Computed values

rock-salt GeS in Fm-3m, at 10 GPa; GGA-PBEsol; lattice constant a: 5.142 Å; density: 5.114 g/cm³; mean distance to the nearest neighbour: 2.571 Å; shortest distance from Ge to its first shell of neighbours: 2.571 Å; longest distance from Ge to its first shell of neighbours: 2.571 Å; change in volume: -10.54 %; vs measured: GeS (amorphous) at ambient pressure: density = 3.31 g/cm³ (freshly precipitated powder)